DFT results

Q: What does r²SCAN+U give for trigonal ReMnRbCl7 [P3m1]?
A: The density is 3.52 g/cm³ and the energy above competing phases is 96 meV/atom.

Q: What does r²SCAN give for LiSi2BN4 [Pc]?
A: The density is 3.23 g/cm³ and the cohesive energy is 5.69 eV/atom.

Task: estimate the r²SCAN+U result for orthorhombic TiTl3F6 [Immm].
Answer: density 6.57 g/cm³ and energy above competing phases 51 meV/atom

Q: What does r²SCAN give for hexagonal AlIrTh [P-62m]?
A: The density is 12.10 g/cm³, the energy above competing phases is -70 meV/atom, the cohesive energy is 6.58 eV/atom and the states at Fermi level is 0.52 per eV per atom.

Task: estimate the GGA-PBEsol result for trigonal CaAs2O6 [P-31m].
Answer: density 4.58 g/cm³

Q: What does r²SCAN give for monoclinic vanadium tetrafluoride (VF4) [P2_1/c]?
A: The density is 3.30 g/cm³, the energy above competing phases is -30 meV/atom and the cohesive energy is 4.74 eV/atom.
Experimentally, it has a density of 3.15 g/cm³ (293 K, pyknometry) and a cohesive energy of 4.63 eV per atom (heats of formation).

Q: What does r²SCAN give for orthorhombic cobalt monogermanide (CoGe) [Pnma]?
A: The density is 8.37 g/cm³, the energy above competing phases is -91 meV/atom and the cohesive energy is 4.41 eV/atom.
When CoGe (Ni3Sn4 type, C2/m) is measured, the density is 8.24 g/cm³ (pycnometric).

Q: What does r²SCAN+U give for orthorhombic CoKF4 [Cmcm]?
A: The density is 3.26 g/cm³ and the energy above competing phases is 9 meV/atom.

Q: What does r²SCAN give for Cs4BS2I3 [P-62m]?
A: The density is 3.42 g/cm³, the energy above competing phases is 20 meV/atom and the cohesive energy is 3.32 eV/atom.

Q: What does r²SCAN+U give for monoclinic FeLiSi2O6 [P2_1]?
A: The density is 1.36 g/cm³ and the energy above competing phases is 120 meV/atom.

Task: estimate the r²SCAN result for RuAsTe [P21/c].
Answer: density 8.44 g/cm³, energy above competing phases 136 meV/atom and cohesive energy 4.15 eV/atom
As measured, RuAsTe (P21/c) has a density of 8.58 g/cm³ (arsenopyrite type, 298 K, X-ray density).

Q: What does r²SCAN give for orthorhombic thallium tetrathiophosphate (Tl3PS4) [Cmcm]?
A: The density is 5.83 g/cm³ and the cohesive energy is 3.19 eV/atom.
In experiments on Tl3PS4 (K3PS4 type, Pnma), the density is 6.04 g/cm³ (X-ray density, X-ray diffraction).

Q: What does r²SCAN give for KMgVO4 [P63]?
A: The density is 2.53 g/cm³ and the cohesive energy is 5.33 eV/atom.

Q: What does r²SCAN give for tetragonal Cu2SrO2 [I-42d]?
A: The density is 4.75 g/cm³ and the cohesive energy is 4.52 eV/atom.
Experiment gives Cu2SrO2 (I41/amd) a density of 5.51 g/cm³ (single crystal, direct density measurement).

Task: estimate the r²SCAN result for cubic BeV3 [Pm-3n].
Answer: density 5.49 g/cm³, energy above competing phases 67 meV/atom, cohesive energy 4.48 eV/atom and states at Fermi level 0.88 per eV per atom

Task: estimate the r²SCAN+U result for LiFeSiO4 [Pc].
Answer: density 3.00 g/cm³

Q: What does GGA-PBE give for cubic RhCoFe2 [Fm-3m]?
A: The density is 8.99 g/cm³, the energy above competing phases is 45 meV/atom, the cohesive energy is 5.16 eV/atom and the states at Fermi level is 0.96 per eV per atom.

Task: estimate the r²SCAN+U result for tetragonal Fe4K13O17 [I-4].
Answer: density 2.56 g/cm³ and energy above competing phases 111 meV/atom

Task: estimate the r²SCAN+U result for monoclinic yttrium manganite (YMnO3) [P2_1/m].
Answer: density 5.68 g/cm³ and energy above competing phases 49 meV/atom
When YMnO3 (hexagonal, P63cm) is measured, the density is 5.14 g/cm³ (single crystal).

Q: What does r²SCAN give for hexagonal Zn3Ca2SiP2 [P6_3/mmc]?
A: The density is 3.84 g/cm³, the energy above competing phases is 26 meV/atom and the cohesive energy is 3.22 eV/atom.

Task: estimate the r²SCAN+rVV10 result for tetragonal W4TbNa5O16 [I4_1/a].
Answer: density 5.80 g/cm³ and energy above competing phases 1 meV/atom

Task: estimate the r²SCAN result for tetragonal VTiH4 [I4_1/amd].
Answer: density 4.19 g/cm³, energy above competing phases 13 meV/atom, cohesive energy 3.52 eV/atom and states at Fermi level 0.42 per eV per atom

Task: estimate the r²SCAN+U result for CaMo2O4 [Fd-3m].
Answer: density 5.15 g/cm³

Task: estimate the GGA-PBE result for Na3CO2I3 [C2/m].
Answer: density 2.98 g/cm³, energy above competing phases 10 meV/atom and cohesive energy 3.66 eV/atom